Calculated properties

ScInAl2N4 (Pm) / GGA-PBE / lattice constant a 5.199 Å / lattice constant b 3.314 Å / lattice constant c 5.914 Å
delafossite AlCuO<sub>2</sub> (R-3m), Zn<sub>Cu</sub> defect, 1 in every 7 substituted / r²SCAN / lattice constant a 2.842 Å / lattice constant c 17.15 Å / mean distance from the doped site to its 2 nearest neighbours 1.993 Å / change in volume per atom 0.993 %